Relaxed structures from a DFT study of an O vacancy in amorphous In-Ga-Zn oxide (In:Ga:Zn = 3:1:1)

They can include metastable forms and reference structures, such as a clean host or a free molecule. Learned potentials proposed many of the starting structures, and made any amorphous part.

A periodic cell (Ga14In42O97Zn14, charge +2), relaxed in r2SCAN:
167
Lattice="12.9138 0 0 0 12.9138 0 0 0 12.9138" pbc="T T T"
In 4.727 7.461 0.103
O 8.19 9.583 0.081
Ga 9.459 1.244 0.303
In 10 10.586 0.273
O 3.742 12.635 0.317
Ga 5.149 0.926 0.403
O 11.308 1.754 0.435
O 4.054 2.492 0.492
O 1.025 5.95 0.738
In 0.108 12.829 0.838
In 2.011 2.578 0.947
O 11.511 8.663 0.872
O 8.44 6.05 0.98
Zn 2.211 9.059 1.033
O 5.933 5.018 1.132
O 11.227 5.036 1.181
O 1.186 10.921 1.24
O 11.507 11.483 1.342
O 6.726 11.842 1.302
Ga 2.694 5.825 1.455
O 6.074 8.25 1.526
O 6.196 1.657 1.698
In 12.361 6.744 1.809
O 3.31 7.483 1.808
Ga 12.573 9.948 1.836
O 3.838 10.143 1.758
In 7.297 9.912 2.05
O 1.809 0.662 2.107
O 9.094 0.812 2.094
Ga 11.764 2.545 2.094
In 5.137 3.49 2.202
Ga 7.32 0.361 2.346
O 0.566 3.167 2.315
O 3.049 4.249 2.299
O 0.803 8.468 2.339
In 2.966 11.89 2.338
In 6.99 6.461 2.525
O 9.283 10.519 2.492
In 9.801 5.058 2.736
O 12.06 0.745 2.797
In 10.402 12.273 3.039
In 4.641 8.615 3.12
O 10.742 3.247 3.435
O 8.082 8.157 3.434
O 7.947 4.885 3.519
O 11.011 6.804 3.538
In 10.083 8.787 3.616
O 11.769 10.153 3.572
O 0.833 6.095 3.726
O 5.33 6.68 3.697
Ga 1.555 7.808 3.899
In 0.843 0.746 3.999
In 1.781 4.1 4.006
O 6.088 10.025 3.955
O 7.123 0.321 4.162
O 5.317 3.131 4.154
O 4.015 12.51 4.176
O 1.308 11.551 4.335
O 2.349 2.083 4.626
O 3.198 8.133 4.559
Zn 4.29 1.603 4.677
Zn 6.95 3.985 4.894
Ga 12.909 10.342 4.99
O 10.032 12.757 4.998
In 5.95 11.835 5.051
Zn 8.548 1.017 5.312
In 12.155 5.922 5.283
O 0.628 8.642 5.296
In 11.341 2.844 5.444
In 7.508 9.058 5.383
O 0.268 3.947 5.509
In 4.375 6.489 5.478
O 9.588 9.345 5.548
O 3.008 4.797 5.654
O 12.764 1.211 5.837
O 10.459 4.797 5.793
In 2.843 11.525 5.786
O 8.189 2.841 5.9
O 5.834 5.06 6.26
O 7.567 11.066 6.277
Zn 1.357 2.359 6.379
O 5.944 8.014 6.359
O 5.069 1.719 6.506
O 12.202 10.906 6.546
In 9.929 11.275 6.494
O 2.752 9.767 6.818
O 4.745 11.628 6.795
O 0.429 6.591 6.87
Ga 1.631 8.263 6.91
In 4.393 3.729 7.07
Zn 1.836 5.213 7.209
O 3.165 7.117 7.202
O 2.05 12.749 7.267
Zn 6.722 6.421 7.375
O 8.372 0.516 7.461
In 7.023 2.13 7.524
Ga 9.612 4.426 7.457
In 4.693 9.435 7.468
O 2.713 2.45 7.649
O 11.018 2.804 7.567
In 12.888 12.715 7.604
O 8.453 5.849 7.867
O 10.86 12.882 7.894
In 3.899 0.604 7.981
Ga 9.865 1.456 8.341
In 7.15 11.76 8.298
Zn 11.956 9.665 8.383
O 10.098 10.404 8.38
O 0.794 8.644 8.549
O 3.366 4.776 8.631
O 6.392 9.846 8.572
O 8.759 3.02 8.686
O 5.839 3.328 8.732
O 10.914 5.194 8.703
O 5.885 0.468 8.808
O 0.662 4.605 8.809
Ga 3.769 6.598 8.943
In 12.699 6.612 8.948
Ga 12.003 3.617 9.053
O 5.653 6.511 9.079
O 11.134 7.973 9.323
O 12.651 11.383 9.29
O 0.209 2.025 9.432
O 4.042 8.63 9.364
In 2.119 3.112 9.56
In 9.458 6.503 9.638
Zn 9.049 9.638 9.741
Zn 6.502 4.894 9.822
O 2.248 6.798 10.04
In 10.513 11.969 10.014
O 3.504 1.43 10.091
O 8.287 11.527 10.063
O 10.259 1.174 10.218
O 8.159 8.091 10.218
In 6.065 8.544 10.18
In 5.598 1.898 10.342
In 2.172 8.881 10.272
Zn 9.294 3.191 10.637
O 8.243 4.982 10.773
O 11.315 3.626 10.901
Ga 0.512 11.218 10.947
O 2.377 11.44 11.018
O 12.601 6.363 11.143
O 10.504 10.115 11.209
In 12.147 1.655 11.284
O 5.854 3.711 11.4
O 0.504 9.425 11.419
Zn 2.626 0.424 11.5
In 11.628 8.31 11.476
O 5.782 10.282 11.523
O 2.201 3.714 11.593
In 1.567 5.694 11.632
O 10.101 6.846 11.728
O 12.267 12.428 11.718
O 6.106 0.546 11.816
O 6.265 7.119 11.763
In 7.297 11.674 11.965
Zn 4.141 4.047 12.102
Zn 11.176 5.201 12.128
O 3.21 8.808 12.234
O 1.126 1.311 12.432
In 8.242 7.574 12.396
In 4.011 10.748 12.379
O 8.67 2.729 12.482
O 9.204 12.473 12.502
In 7.465 4.453 12.716
O 3.522 5.774 12.659

A periodic cell (Ga14In42O97Zn14, charge +2), relaxed in HSE06:
167
Lattice="12.9138 0 0 0 12.9138 0 0 0 12.9138" pbc="T T T"
In 4.712 7.488 0.099
O 8.211 9.566 0.075
Ga 9.443 1.249 0.314
In 9.99 10.607 0.253
O 3.746 12.624 0.328
Ga 5.133 0.928 0.389
O 11.284 1.76 0.452
O 4.033 2.486 0.501
O 1.031 5.949 0.742
O 11.555 8.644 0.841
In 0.12 12.796 0.835
O 8.405 6.057 0.94
In 2.009 2.55 0.996
O 5.954 4.971 1.149
Zn 2.23 9.068 1.063
O 11.208 5.102 1.19
O 1.18 10.913 1.258
O 11.501 11.466 1.335
O 6.748 11.811 1.294
Ga 2.701 5.82 1.45
O 6.07 8.244 1.525
O 6.165 1.62 1.706
In 12.372 6.76 1.807
O 3.324 7.473 1.808
Ga 12.568 9.931 1.829
O 3.835 10.138 1.784
In 7.312 9.889 2.034
O 1.808 0.633 2.118
O 9.076 0.8 2.099
Ga 11.766 2.493 2.124
In 5.125 3.464 2.193
Ga 7.304 0.334 2.342
O 0.56 3.139 2.338
O 3.038 4.245 2.303
O 0.812 8.458 2.35
In 2.987 11.888 2.337
In 6.999 6.451 2.509
O 9.293 10.498 2.48
O 12.063 0.704 2.796
In 9.835 5.057 2.763
In 10.386 12.256 3.023
In 4.654 8.602 3.12
O 8.085 8.157 3.423
O 10.767 3.241 3.455
O 7.984 4.91 3.518
O 11.026 6.81 3.554
In 10.072 8.778 3.627
O 11.771 10.112 3.564
O 0.838 6.087 3.738
O 5.375 6.697 3.717
Ga 1.566 7.794 3.903
O 6.094 10.014 3.949
In 0.843 0.73 3.999
In 1.787 4.1 4.015
O 5.32 3.122 4.133
O 7.094 0.282 4.151
O 4.001 12.493 4.181
O 1.29 11.555 4.372
O 3.215 8.096 4.545
O 2.34 2.076 4.611
Zn 4.289 1.603 4.687
Zn 6.957 3.976 4.87
Ga 12.905 10.32 4.979
In 5.937 11.806 5.049
O 9.999 12.696 4.978
Zn 8.523 0.971 5.301
In 12.171 5.93 5.284
O 0.659 8.642 5.299
In 7.492 9.053 5.367
In 11.373 2.875 5.47
O 0.288 3.959 5.516
In 4.387 6.481 5.473
O 9.558 9.328 5.545
O 3.022 4.793 5.649
O 12.761 1.214 5.821
O 10.487 4.803 5.82
In 2.838 11.523 5.794
O 8.157 2.794 5.87
O 5.832 5.059 6.26
O 7.551 11.06 6.289
Zn 1.37 2.345 6.367
O 5.95 8.03 6.373
O 5.053 1.738 6.517
O 12.182 10.872 6.531
In 9.908 11.245 6.484
O 2.778 9.755 6.798
O 4.733 11.633 6.782
O 0.413 6.6 6.872
Ga 1.646 8.262 6.915
In 4.397 3.737 7.078
Zn 1.845 5.235 7.204
O 3.157 7.096 7.201
O 2.038 12.753 7.26
Zn 6.726 6.418 7.378
O 8.363 0.527 7.487
In 7.029 2.137 7.513
Ga 9.644 4.452 7.488
In 4.703 9.451 7.473
In 12.87 12.67 7.544
O 11.053 2.815 7.586
O 2.706 2.458 7.656
O 8.475 5.872 7.867
O 10.86 12.889 7.854
In 3.886 0.622 7.976
Ga 9.882 1.467 8.331
In 7.146 11.777 8.305
Zn 11.95 9.657 8.388
O 10.086 10.418 8.377
O 3.377 4.774 8.625
O 0.81 8.63 8.551
O 6.37 9.881 8.592
O 8.785 3.036 8.665
O 5.857 3.317 8.728
O 10.917 5.207 8.74
O 5.86 0.465 8.801
O 0.661 4.633 8.815
Ga 3.781 6.595 8.94
In 12.687 6.616 8.944
Ga 12.015 3.631 9.088
O 5.655 6.512 9.08
O 11.141 7.983 9.321
O 12.639 11.4 9.27
O 4.04 8.641 9.355
O 0.22 2.08 9.502
In 2.119 3.139 9.555
In 9.449 6.527 9.637
Zn 6.49 4.891 9.831
Zn 9.044 9.661 9.766
In 10.515 11.973 9.967
O 3.501 1.447 10.085
O 2.298 6.789 10.075
O 8.281 11.543 10.067
O 10.284 1.157 10.199
O 8.147 8.103 10.206
In 6.058 8.57 10.179
In 5.584 1.896 10.327
In 2.175 8.852 10.273
Zn 9.292 3.212 10.632
O 8.232 4.994 10.779
O 11.296 3.633 10.924
Ga 0.515 11.229 10.918
O 2.37 11.479 11.016
O 12.618 6.388 11.14
O 10.521 10.141 11.202
In 12.136 1.663 11.31
O 5.841 3.699 11.396
O 0.507 9.438 11.369
Zn 2.595 0.46 11.49
In 11.633 8.325 11.47
O 5.774 10.309 11.526
O 2.212 3.736 11.57
In 1.569 5.696 11.64
O 10.098 6.873 11.704
O 12.302 12.442 11.722
O 6.09 0.557 11.808
O 6.242 7.174 11.758
In 7.284 11.693 11.962
Zn 4.131 4.047 12.108
Zn 11.17 5.233 12.129
O 3.206 8.837 12.24
In 3.994 10.77 12.345
In 8.23 7.571 12.378
O 1.114 1.33 12.471
O 8.653 2.722 12.474
O 9.179 12.481 12.518
In 7.46 4.442 12.713
O 3.535 5.784 12.67

A periodic cell (Ga14In42O98Zn14), relaxed in r2SCAN:
168
Lattice="12.9138 0 0 0 12.9138 0 0 0 12.9138" pbc="T T T"
In 4.707 7.462 0.149
O 8.2 9.467 0.122
O 3.778 12.726 0.079
Ga 9.456 1.229 0.33
In 9.954 10.555 0.281
Ga 5.215 1.093 0.48
O 11.325 1.712 0.456
O 4.045 2.591 0.487
O 0.995 5.95 0.741
In 0.144 12.737 0.835
O 11.457 8.629 0.868
In 2.037 2.489 0.982
O 8.421 5.938 1.007
O 5.849 5.148 1.146
Zn 2.207 9.182 1.07
O 1.052 10.804 1.053
O 11.23 5.041 1.183
O 6.692 2.276 1.278
O 6.819 11.946 1.254
O 11.44 11.486 1.364
Ga 2.659 5.861 1.476
O 6.038 8.309 1.554
In 12.34 6.754 1.812
O 3.267 7.539 1.828
Ga 12.513 9.921 1.818
O 3.839 10.268 1.76
In 7.266 9.99 2.019
O 1.853 0.539 2.083
O 9.01 0.846 2.101
Ga 11.791 2.478 2.11
In 5.153 3.522 2.208
Ga 7.104 0.646 2.325
O 5.024 0.773 2.345
O 0.59 3.125 2.31
O 3.053 4.298 2.324
In 3.534 12.226 2.299
O 0.766 8.457 2.355
In 6.971 6.486 2.531
O 9.249 10.514 2.518
In 9.79 5.035 2.719
O 12.081 0.701 2.818
In 10.306 12.319 3.01
In 4.611 8.691 3.13
O 10.763 3.226 3.428
O 10.995 6.79 3.545
O 8.051 8.16 3.45
O 7.957 4.939 3.566
In 10.045 8.777 3.621
O 11.739 10.091 3.573
O 0.845 6.087 3.735
O 5.337 6.774 3.733
Ga 1.54 7.82 3.9
In 0.897 0.636 3.98
In 1.795 4.074 4
O 6.075 10.104 3.955
O 7.113 0.429 4.177
O 5.353 3.202 4.17
O 3.97 12.445 4.415
O 1.224 11.507 4.468
Zn 4.373 1.59 4.567
O 2.382 2.043 4.57
O 3.178 8.174 4.573
Zn 6.969 4.027 4.926
Ga 12.84 10.297 5.014
O 10.013 12.776 4.995
In 5.959 11.912 5.101
Zn 8.552 1.069 5.318
In 12.164 5.902 5.263
O 0.612 8.613 5.325
In 11.381 2.808 5.435
In 7.471 9.082 5.363
O 0.293 3.923 5.504
In 4.361 6.513 5.483
O 3.017 4.795 5.644
O 9.549 9.354 5.555
O 12.792 1.175 5.817
O 10.486 4.766 5.78
In 2.799 11.456 5.859
O 8.222 2.907 5.964
Zn 1.401 2.289 6.329
O 5.825 5.094 6.273
O 7.551 11.091 6.286
O 5.935 8.037 6.382
O 5.104 1.714 6.484
In 9.899 11.285 6.501
O 12.138 10.839 6.584
O 0.415 6.559 6.87
Ga 1.614 8.234 6.932
O 2.753 9.726 6.905
O 4.764 11.614 6.904
In 4.404 3.723 7.045
Zn 1.831 5.189 7.195
O 3.147 7.089 7.212
O 2.033 12.729 7.319
Ga 9.592 4.389 7.418
Zn 6.713 6.432 7.404
O 8.362 0.53 7.46
In 4.72 9.451 7.513
In 7.023 2.145 7.558
O 2.731 2.441 7.613
O 11.021 2.779 7.553
In 12.869 12.679 7.598
O 8.453 5.832 7.844
O 10.845 12.87 7.847
In 3.918 0.594 7.956
Ga 9.873 1.441 8.345
In 7.134 11.772 8.316
Zn 11.901 9.643 8.387
O 10.034 10.411 8.401
O 3.363 4.761 8.613
O 0.763 8.609 8.559
O 6.447 9.829 8.596
O 8.773 3.013 8.706
O 5.836 3.355 8.748
O 10.893 5.16 8.694
O 5.898 0.496 8.833
O 0.652 4.592 8.79
In 12.668 6.592 8.937
Ga 12.002 3.593 9.044
Ga 3.769 6.581 8.951
O 5.647 6.511 9.096
O 11.096 7.948 9.306
O 12.6 11.358 9.29
O 0.209 2.009 9.433
O 4.055 8.637 9.381
In 2.113 3.101 9.529
In 9.43 6.467 9.636
Zn 8.988 9.638 9.767
Zn 6.489 4.926 9.905
O 3.489 1.422 10.041
In 10.493 11.951 10.044
O 2.268 6.795 10.055
O 8.261 11.551 10.086
O 10.297 1.144 10.193
O 8.148 8.057 10.231
In 6.063 8.581 10.231
In 2.175 8.883 10.276
In 5.557 1.927 10.353
Zn 9.301 3.265 10.618
O 8.21 5 10.847
O 11.342 3.615 10.894
Ga 0.483 11.179 10.943
O 2.345 11.391 10.93
O 12.585 6.347 11.121
O 10.474 10.092 11.213
In 12.147 1.636 11.302
O 5.824 3.735 11.423
O 0.465 9.378 11.366
Zn 2.618 0.405 11.45
O 2.199 3.725 11.54
In 11.592 8.287 11.47
O 5.795 10.354 11.514
In 1.542 5.691 11.633
O 10.1 6.807 11.728
O 12.263 12.404 11.717
O 6.216 7.158 11.774
O 6.162 0.677 11.864
In 7.275 11.786 11.982
Zn 4.105 4.103 12.101
Zn 11.165 5.17 12.136
O 3.217 8.835 12.25
In 3.989 10.78 12.336
O 1.122 1.288 12.431
O 8.836 2.745 12.429
In 8.216 7.444 12.405
O 9.246 12.469 12.476
O 3.469 5.812 12.672
In 7.398 4.194 12.894
